PBEsol predicts that HfTiZnGa (space group I-4m2) has a Debye temperature ΘD from the average sound velocity of 321.3 K.
PET-MAD-S 1.6 (machine-learned potential) predicts that CdCu3Ti8 (space group No. 12) has a Debye temperature ΘD from the average sound velocity of 351.8 K.
PBEsol predicts that CaIn4Ti2 (space group No. 139) has a Debye temperature ΘD from the average sound velocity of 306.9 K.
PBEsol gives Ba2SrGa (space group P4/mmm) a Debye temperature ΘD from the average sound velocity of 153.8 K.
r2SCAN predicts that BaBiCl3I3Li (space group No. 1) has a Debye temperature ΘD from the average sound velocity of 130.5 K.
PBEsol predicts that Bi2O2Sr2Te3 (space group No. 12) has a Debye temperature ΘD from the average sound velocity of 183.1 K.
PBEsol gives CdMgTe5Zn3 (space group No. 160) a Debye temperature ΘD from the average sound velocity of 196.2 K.
PBEsol predicts that AuCa2Pd (space group No. 65) has a Debye temperature ΘD from the average sound velocity of 226.3 K.
SevenNet-l3i5 (machine-learned potential) gives O12Ru2Tb3Y2 (space group No. 12) a Debye temperature ΘD from the average sound velocity of 418.3 K.
MACE-MPA-0 (machine-learned potential) gives BIn3NP3 (space group No. 8) a Debye temperature ΘD from the average sound velocity of 261.5 K.
EAM (force field) gives FeCoNi2 (space group Pm) (remark: doubtful: it relaxed to a cell whose proportions differ from the given one's by over 8%) a Debye temperature ΘD from the average sound velocity of 404.9 K.
SevenNet-l3i5 (machine-learned potential) gives AlNi2Si3 (space group No. 20) a Debye temperature ΘD from the average sound velocity of 411.4 K.
SevenNet-0 (machine-learned potential) predicts that BaO6RuSrTi (space group No. 216) has a Debye temperature ΘD from the average sound velocity of 489.0 K.
HSE06 gives Ba2SSr4Te5 (space group No. 2) a Debye temperature ΘD from the average sound velocity of 208.1 K.
PBEsol gives Mo2N6TiZr3 (space group No. 12) a Debye temperature ΘD from the average sound velocity of 669.8 K.
PBEsol gives BaGa2Ge2 (space group No. 63) a Debye temperature ΘD from the average sound velocity of 261.5 K.
PBEsol gives Al5Ga2N7 (space group No. 12) a Debye temperature ΘD from the average sound velocity of 999.9 K.
MACE-MPA-0 (machine-learned potential) predicts that Bi4O10SiSn (space group No. 8) has a Debye temperature ΘD from the average sound velocity of 286.5 K.
MACE-MPA-0 (machine-learned potential) gives Au2In3P5 (space group No. 12) a Debye temperature ΘD from the average sound velocity of 244.8 K.
PET-OMat-S (machine-learned potential) gives Ag2Ga2Se3Te (space group No. 1) a Debye temperature ΘD from the average sound velocity of 165.4 K.
HSE06 gives AlAu2GaZr2 (space group No. 115) a Debye temperature ΘD from the average sound velocity of 313.4 K.
PBEsol predicts that Ca2PtO4 (space group Pbam) has a Debye temperature ΘD from the average sound velocity of 434.0 K.
PBEsol predicts that MoNiPdPt (space group No. 99) has a Debye temperature ΘD from the average sound velocity of 371.0 K.
PBEsol gives GePdZr (space group No. 11) a Debye temperature ΘD from the average sound velocity of 400.3 K.